Calculated properties

With transition-state theory on RPBE//r2SCAN+rVV10, we obtain for the reaction O-H* + SiH3Me → O-SiH2Me* + H2 (first ligand exchange) on amorphous SiO2 with 4.1 OH per nm² (1.45 nm² cell) (remark: r2SCAN+rVV10 missed its lab check on barriers; one patch of a glass that a learned potential made) a lg(r/s⁻¹) per vacant site for reaction from the gas phase at 100 °C and 1 Torr of -22.1, a lg(r/s⁻¹) per vacant site for reaction from the gas phase at 200 °C and 1 Torr of -17.2, a lg(r/s⁻¹) per vacant site for reaction from the gas phase at 300 °C and 1 Torr of -14.0 and a lg(r/s⁻¹) per vacant site for reaction from the gas phase at 400 °C and 1 Torr of -11.7.
Calculations on the reaction Si2H6(g) → SiH3* + SiH3* (dissociative adsorption; the two halves go to facing atoms of two dimer rows) at whichever two nearby dimer atoms give the lowest path (bare Si and bare Si) on adsorbate-free Si(001)-(2×1) strained biaxially by −3.0% in the surface plane (slab model with a 2.22 nm² lateral cell) with transition-state theory on r2SCAN+rVV10 (remark: this method missed its lab check on barriers; a state with two lone dangling bonds may have a lower, spin-polarized form) yield a log rate (base 10, s⁻¹ per free site) with the gas at 1 Torr as the initial state, at 400 °C of 1.8, a log rate (base 10, s⁻¹ per free site) with the gas at 1 Torr as the initial state, at 600 °C of 1.8, a log rate (base 10, s⁻¹ per free site) with the gas at 1 Torr as the initial state, at 800 °C of 1.9, a log rate (base 10, s⁻¹ per free site) with the gas at 1 Torr as the initial state, at 1000 °C of 2.0, a log10(k/s⁻¹) from the adsorbed state at 400 °C of 8.1 and a log10(k/s⁻¹) from the adsorbed state at 600 °C of 9.1.
With transition-state theory on HSE06-D3(BJ)//r2SCAN+rVV10, we obtain for the reaction InCH3(g) + H* → InH(CH3)* (insertion in a surface bond) at a surface P atom on H:GaP(001)-2×2 (1 H/dimer, cell area 1.18 nm²) (remark: not checked against measurements) a log rate (base 10, s⁻¹ per free site) with the gas at 1 Torr as the initial state, at 400 °C of 3.4, a log rate (base 10, s⁻¹ per free site) with the gas at 1 Torr as the initial state, at 550 °C of 3.3, a log rate (base 10, s⁻¹ per free site) with the gas at 1 Torr as the initial state, at 700 °C of 3.3, a log10(k/s⁻¹) from the adsorbed state at 400 °C of 8.5, a log10(k/s⁻¹) from the adsorbed state at 550 °C of 9.3 and a log10(k/s⁻¹) from the adsorbed state at 700 °C of 9.9.
With transition-state theory on RPBE//r2SCAN+rVV10, we obtain for the reaction SiH3CH3(g) → SiH2CH3* + H* (dissociative adsorption; SiH2CH3 goes to the Ge atom and H to the Si atom) at two bonded surface atoms (bare Si and bare Ge) on Si(110) with H termination away from the reaction site (slab model with a 1.25 nm² lateral cell) (remark: r2SCAN+rVV10 missed its lab check on barriers) a log rate (base 10, s⁻¹ per free site) with the gas at 1 Torr as the initial state, at 400 °C of -3.7, a log rate (base 10, s⁻¹ per free site) with the gas at 1 Torr as the initial state, at 600 °C of -2.5, a log rate (base 10, s⁻¹ per free site) with the gas at 1 Torr as the initial state, at 800 °C of -1.6 and a log rate (base 10, s⁻¹ per free site) with the gas at 1 Torr as the initial state, at 1000 °C of -1.0.
With transition-state theory on rev-vdW-DF2//r2SCAN+rVV10, we obtain for the etch step (*Ge)3Ge(OH) + HF(g) → (*Ge)2GeF(OH) + *GeH (HF breaking the Ge-Ge back bond) on Ge(111), with one H on each top Ge atom (1.25 nm² cell) (remark: r2SCAN+rVV10 missed its lab check on barriers; a structure isn't fully relaxed) a log10 of the rate of passage through the TS in s⁻¹ per free site from the gas-phase reactant at 1 Torr and 25 °C of -21.3, a log10 of the rate of passage through the TS in s⁻¹ per free site from the gas-phase reactant at 1 Torr and 250 °C of -10.9 and a log10 of the rate of passage through the TS in s⁻¹ per free site from the gas-phase reactant at 1 Torr and 600 °C of -5.2.
With transition-state theory on RPBE//r2SCAN+rVV10, we obtain for the reaction O-Zr(NMe2)3* + O3 → O-Zr(NMe2)2(NMeCH2-OOOH)* (oxidant's insertion; following O-H* + Zr(NMe2)4 → O-Zr(NMe2)3* + HNMe2; the grafted Zr is bonded to two O of the surface) on m-ZrO2(-111) surface hydroxylated with 4.5 bridge-bonded OH per nm² (slab model with a 1.33 nm² lateral cell) (remark: not checked against measurements; a higher saddle may lie on the way; a lower path may exist; one determinant describes ozone poorly) a log rate (base 10, s⁻¹ per free site) with the gas at 1 Torr as the initial state, at 300 °C of 3.6 and a log rate (base 10, s⁻¹ per free site) with the gas at 1 Torr as the initial state, at 400 °C of 3.4.
Calculations on the etch step (*N)ZrF3 + H2O(g) → *NH + ZrF3(OH)(g) (H2O breaking the last Zr-N back bond; once the site has reacted with 2 HF; Zr in place of the reacting Si atom; the site also has a dative bond to *NH2) on β-Si3N4(0001) slab capped with 6.0 NH2/nm² and 6.0 NH/nm² (simulation box with 1.50 nm² in-plane area) with transition-state theory on r2SCAN+rVV10 (remark: this method missed its lab check on barriers; the products lie above the transition state) yield a log10 of the rate of passage through the TS in s⁻¹ per free site from the gas-phase reactant at 1 Torr and 25 °C of 1.4, a log10 of the rate of passage through the TS in s⁻¹ per free site from the gas-phase reactant at 1 Torr and 250 °C of 1.3, a log10 of the rate of passage through the TS in s⁻¹ per free site from the gas-phase reactant at 1 Torr and 600 °C of 1.3, a log10(k/s⁻¹) for barrier crossing from the adsorbed state at 25 °C of 3.4, a log10(k/s⁻¹) for barrier crossing from the adsorbed state at 250 °C of 7.3 and a log10(k/s⁻¹) for barrier crossing from the adsorbed state at 600 °C of 9.3.
With transition-state theory on HSE06-D3(BJ)//r2SCAN+rVV10, we obtain for the ligand transfer F* + SiHCl(CH3)2 → Cl* + SiHF(CH3)2, which hands Cl to a top Al atom (originally bonded to 5 F) on amorphous AlF3 (a-AlF3) (periodic surface cell, 1.39 nm² in area) (remark: r2SCAN+rVV10 missed its lab check on barriers; a higher saddle may lie on the way; one site of one small amorphous model; the barrier may be largely the molecule's release from another site) a lg(r/s⁻¹) per free surface site at 250 °C, starting from the gas at a pressure of 1 Torr of -3.1, a lg(r/s⁻¹) per free surface site at 350 °C, starting from the gas at a pressure of 1 Torr of -2.5, a log10(k/s⁻¹) from the adsorbed state at 150 °C of -4.4, a log10(k/s⁻¹) from the adsorbed state at 250 °C of -1.2 and a log10(k/s⁻¹) from the adsorbed state at 350 °C of 1.0.
Calculations on the reaction O-Hf(OMe)3* + H2O → O-Hf(OH)(OMe)2* + MeOH (co-reactant's ligand exchange; following O-H* + Hf(OMe)4 → O-Hf(OMe)3* + MeOH; the grafted Hf is bonded to two O of the surface) on hydroxylated HfO2 (monoclinic) (-111), 2.3 terminal + 2.3 bridging OH/nm^2 (slab model with a 1.31 nm² lateral cell) with transition-state theory on ωB97M-V//r2SCAN+rVV10 (remark: r2SCAN+rVV10 missed its lab check on barriers; the barrier may be largely the molecule's release from another site; the products lie above the transition state) yield a log rate (base 10, s⁻¹ per free site) with the gas at 1 Torr as the initial state, at 300 °C of 3.5, a log rate (base 10, s⁻¹ per free site) with the gas at 1 Torr as the initial state, at 400 °C of 3.3, a log10(k/s⁻¹) from the adsorbed state at 100 °C of -1.2, a log10(k/s⁻¹) from the adsorbed state at 200 °C of 1.9, a log10(k/s⁻¹) from the adsorbed state at 300 °C of 3.8 and a log10(k/s⁻¹) from the adsorbed state at 400 °C of 5.2.
With transition-state theory on HSE06-D3(BJ)//r2SCAN+rVV10, we obtain for the reaction Al(CH3)3(g) + H* → Al(CH3)2* + CH4(g) (exchange with a surface group; the two bonds swap partners) at a surface C atom at a step's edge on H-terminated 4H-SiC(0001) with bilayer steps (slab model with a 2.62 nm² lateral cell) (remark: not checked against measurements) a log rate (base 10, s⁻¹ per free site) with the gas at 1 Torr as the initial state, at 1100 °C of -3.8, a log rate (base 10, s⁻¹ per free site) with the gas at 1 Torr as the initial state, at 1350 °C of -3.0, a log rate (base 10, s⁻¹ per free site) with the gas at 1 Torr as the initial state, at 1600 °C of -2.4, a log10(k/s⁻¹) from the adsorbed state at 1100 °C of 6.0, a log10(k/s⁻¹) from the adsorbed state at 1350 °C of 7.0 and a log10(k/s⁻¹) from the adsorbed state at 1600 °C of 7.7.